Crystal	Symmetry	Case	Functional	Volume [Å^3/atom]
C1 N3 V2 W2	Cmmm	-	HSE06	9.4
ordered Mo0.25W0.75N2	P-6m2	-	r2SCAN	9.5
As1 P1 Sb2 Sc4	P2/m	-	HSE06	22.2
ZnTiO3 (zinc metatitanate)	Cmc21	uniaxial [010] strain of +1.5%	r2SCAN	10.6
Ag1 Au1 Cs2 S4 Ti1	C222	at 1.5 GPa	MS-PBEl	27.4
Pb4ZnS3Se2	I4mm	-	LDA	24.0
CdHg3Te4	I-42m	-	HSE06	35.3
N6 Ta2 Ti1 W3	P3m1	-	PBEsol	10.2